Compound & Space group & System & Functional & Result \\
\hline
Al2MoTi & Imm2 & - & HSE06 hybrid DFT & DOS within ~0.2 eV of E_F 0.426 states/eV per atom; average Fermi velocity 3.814 10⁵ m/s \\
GeTiV & I4/mmm & +1% uniaxial strain along [100], other dimensions held & HSE06 hybrid DFT & DOS within ~0.2 eV of E_F 0.422 states/eV per atom; E(ε) − E(0) 0.907 meV per atom; uniaxial stress (+ tensile, − compressive) 1.875 GPa \\
Au2MgPd3 & P-3m1 & on the lattice of MgPd3Cu2 & PBEsol+SOC & DOS within ~0.2 eV of E_F 0.208 states/eV per atom \\
TaInSe2 & P-6m2 & - & GGA-PBEsol & DOS within ~0.2 eV of E_F 0.393 states/eV per atom; average Fermi velocity 4.614 10⁵ m/s; intraband plasma frequency ω_p (isotropic average) 3.367 eV; ab-plane unscreened plasma frequency 3.576 eV; Drude ħω_p (c-axis component) 2.901 eV; directionally averaged resistivity–mean free path product 24.64 10⁻¹⁶ Ω m² \\